Simulation summary

## low-density a-InGaZnO4 model with ρ = 4.75 g·cm⁻³, O atom (bonded to 1 In, 1 Ga and 1 Zn; 3.13 Å from the defect) at an O vacancy (charge 0; the missing O was bonded to 1 In and 1 Ga; nearest metals In at 1.6 Å, Ga at 1.6 Å, In at 3.2 Å, Zn at 3.6 Å and Ga at 3.8 Å)
r2SCAN meta-GGA results
remark: such values missed their lab check; a learned potential made the glass
¹⁷O quadrupole coupling constant (C_Q): 3.78 MHz
electric field gradient asymmetry parameter: 0.14